Calculated properties

## gas-phase dissociation AsH(iPr) → AsH + iPr
CCSD(T)//ωB97X-D3(BJ) results
remark: not checked against measurements
dissociation energy at 0 K: 2.26 eV

## the gas-phase dissociation SnH2(vinyl) → SnH2 + C2H3
B2GP-PLYP-D3(BJ)//ωB97X-D3(BJ) results
remark: not checked against measurements
dissociation energy at 0 K: 2.08 eV

## cleavage of the GeBr3–F bond in gas-phase GeFBr3
r2SCAN-D4//ωB97X-D3(BJ) results
remark: not checked against measurements
dissociation energy at 0 K: 4.84 eV

## the gas-phase dissociation InMe2(AsH3) → InMe(AsH3) + CH3
r2SCAN-D4//ωB97X-D3(BJ) results
remark: not checked against measurements
dissociation energy at 0 K: 1.14 eV

## Bi(SiH3)2 → Bi(SiH3) + SiH3 (gas phase)
B2GP-PLYP-D3(BJ)//ωB97X-D3(BJ) results
remark: not checked against measurements
dissociation energy at 0 K: 2.00 eV

## the gas-phase dissociation Si(allyl)(OMe)3 → Si(OMe)3 + allyl
ωB97M-V//ωB97X-D3(BJ) results
remark: not checked against measurements
dissociation energy at 0 K: 3.53 eV

## gas-phase dissociation CuCl(thf) → Cu(thf) + Cl, thf: tetrahydrofuran
PBE0-D3(BJ)//ωB97X-D3(BJ) results
remark: not checked against measurements
dissociation energy at 0 K: 4.76 eV

## cleavage of the BBr2–F bond in gas-phase BFBr2
B2GP-PLYP-D3(BJ)//ωB97X-D3(BJ) results
remark: not checked against measurements
dissociation energy at 0 K: 6.95 eV

## gas-phase dissociation Sn(OH)(acac) → Sn(acac) + OH, acac: acetylacetonato
PBE0-D3(BJ)//ωB97X-D3(BJ) results
remark: not checked against measurements
dissociation energy at 0 K: 3.93 eV

## fragmentation of TeF into tellurium and fluorine atoms in the vapor phase
PBE0-D3(BJ)//ωB97X-D3(BJ) results
remark: not checked against measurements
dissociation energy at 0 K: 3.43 eV

## the gas-phase dissociation Ir(SiH3)(CO)3 → Ir(CO)3 + SiH3
PBE0-D3(BJ)//ωB97X-D3(BJ) results
remark: not checked against measurements
dissociation energy at 0 K: 3.08 eV

## gas-phase dissociation TiEtCl2 → TiEtCl + Cl
B2GP-PLYP-D3(BJ)//ωB97X-D3(BJ) results
remark: not checked against measurements
dissociation energy at 0 K: 4.85 eV